Computed values

[r2SCAN+rVV10] short-circuited Ir(001)/PbTiO3(001)/Ir(001) capacitor with a tetragonal P4mm film, 16 cation layers, TiO2 below, PbO above, fcc Ir lattice-matched to the film, abrupt interfaces, monodomain, polarization oriented toward the top interface, numbering from the bottom interface (P points away from it) (remark: not checked against measurements): out-of-plane polar off-centering of cations relative to anions in cation plane 13 = 0.36 Å, out-of-plane polar off-centering of cations relative to anions in cation plane 14 = 0.51 Å, out-of-plane polar off-centering of cations relative to anions in cation plane 15 = 0.37 Å, out-of-plane polar off-centering of cations relative to anions in cation plane 16 = 0.54 Å